Computed values

According to optB88-vdW//rev-vdW-DF2, an adlayer of CO on Ru(0001) (1.02 nm² cell) has an average adsorption energy per adsorbate at a coverage of 12.8 nm⁻² (negative if bound) of -1.71 eV and an average adsorption energy per adsorbate at a coverage of 15.7 nm⁻² (negative if bound) of -1.39 eV.
According to PBEsol, zb-GaN:Zn,Zr with Zn on 12.5% and Zr on 12.5% of cation sites (stress-free, one quasi-random Ga36Zn6Zr6N48 cell) (remark: not checked against measurements) has an energy referenced to the wurtzite polymorph of 2.7 meV per formula unit.